First-principles data

Calculations on AsF3 (Pna21) (under an applied pressure of 4.5 GPa) with HSE06+D3(BJ) yield a calculated minimum direct band gap of 6.623 eV.

With HSE06 hybrid DFT, we obtain for K2CsOBr (P4/mmm) a calculated minimum direct band gap of 1.563 eV.

Calculations on In2AlGaP2Sb2 (Cm) (-0.8% biaxial strain in the (010) plane) with HSE06 hybrid DFT yield a calculated minimum direct band gap of 1.142 eV, an energy relative to the unstrained structure of 1.414 meV/atom and an average in-plane normal stress (+ tensile, − compressive) of -1.051 GPa.

Calculations on Rb2TiCl4Br2 (I4/mmm) (biaxially strained by +2.4% in the (001) plane, cell otherwise fixed) with SCAN0 yield a calculated minimum direct band gap of 4.099 eV.